Calculated properties

We ran an optimally tuned hybrid (PBE-based) on Y4O4S3 (Amm2) and found that its tuned share of exact exchange at short range is 26.3 % and its spread of the Wannier function that it's tuned on is 2.96 Å².

When stannite Cu₂ZnSiTe₄ (#121) is calculated with an optimally tuned hybrid (PBE-based), the tuned share of exact exchange at short range is 30.6 % and the spread of the Wannier function that it's tuned on is 3.23 Å².

When Sr2LaBiO6 (P21/c) is calculated with an optimally tuned hybrid (PBE-based), the tuned share of exact exchange at short range is 22.0 % and the spread of the Wannier function that it's tuned on is 1.23 Å².

We ran an optimally tuned hybrid (PBE-based) on ordered Mg₀.₂₅Hg₀.₅Cd₀.₂₅S (#121) and found that its tuned share of exact exchange at short range is 29.0 % and its spread of the Wannier function that it's tuned on is 2.49 Å².